triclinic CuV2O6 (P-1, No. 2), (01-1) surface by DFT (r2SCAN) → surface formation energy 0.52 J/m^2
CuCdVO4 (Cmcm) by r2SCAN+U+rVV10 → calculated band gap 1.72 eV
Cs3NaS2 (Ibam) by r2SCAN+rVV10 → bulk modulus B 18 GPa
cubic MgMo2O4 (Fd-3m, No. 227), temperature: 300, mass of: Mg, mass: 91.2 by Boltzmann equation in r2SCAN+U, with Mg's mass set to 91.2 (remark: without scattering by spins) → Tr(κph)/3 at T = 300 K from the phonon Boltzmann equation at the r2SCAN+U level, with one atomic species assigned a different mass 17.11 W m⁻¹ K⁻¹, lattice thermal conductivity along the most conductive direction at 300 K from the Boltzmann transport equation (r2SCAN+U, atomic mass of one element changed) 18.34 W m⁻¹ K⁻¹, lattice thermal conductivity along the least conductive direction at 300 K (BTE, r2SCAN+U, atomic mass of one element modified) 16.49 W m⁻¹ K⁻¹, ratio of highest to lowest directional lattice thermal conductivity at 300 K from the Boltzmann transport equation with r2SCAN+U and a modified atomic mass for one element 1.11, r2SCAN+U BTE mean phonon thermal conductivity κph at 300 K with no isotope disorder and the mass of one element substituted 18.06 W m⁻¹ K⁻¹, lattice thermal conductivity along the a axis at 300 K from the Boltzmann transport equation using r²SCAN+U, with the mass of one element altered 16.49 W m⁻¹ K⁻¹
monoclinic In2ZrSe3 (P21/m, No. 11) by HSEsol → V/N 26.7 Å3/atom
Hf2Zr2O (Cmce) by DFT (r2SCAN) → ρ_calc 9.86 g cm⁻³, ΔE vs. competing phases 15 meV/atom, E_coh 6.59 eV/atom, DOS at the Fermi level 0.468 per eV per atom
orthorhombic Zr3Co3In (Cmcm, No. 63) by linear response in r2SCAN → EPC constant λ 0.42
tetragonal Ba2In7Ge (P4mm, No. 99) by DFT (r2SCAN) → magnetic moment 0.00 μB per atom
L12 ScIr3 (Pm-3m), (111) surface by DFT (r2SCAN) → electron work function 4.50 eV
LuAuS2 (P63/mmc), (10-10) surface by DFT (r2SCAN) → valence band maximum below the vacuum level 6.01 eV
CsNiI3 (P63/mmc) by DFT (r2SCAN) → modulus of elasticity in shear 6 GPa, elastic modulus (E) 15 GPa
hexagonal Hf4SiN3 (P63/mmc, No. 194), wavelength: 532, thickness: 10 by PBEsol, from the optical spectrum → free-carrier plasma energy 4.91 eV
PtGeTe (P213) by r2SCAN+rVV10 → modulus of elasticity in shear 76 GPa, elastic modulus (E) 191 GPa
cubic NbNi4Ag (F-43m, No. 216), spin-orbit: if heavy by DFT (r2SCAN) → ρ(300 K) for 8 nm × 8 nm wire (r2SCAN, SOC-corrected where applicable) 57.7 μΩ-cm
rhombohedral ZnInAsTe (R3m, No. 160) by rev-vdW-DF2 → ρ_calc 5.47 g cm⁻³, ΔE vs. competing phases 9 meV/atom
monoclinic HgCdO2 (C2/m, No. 12) by hybrid DFT (HSE06) → calculated Eg^dir 1.96 eV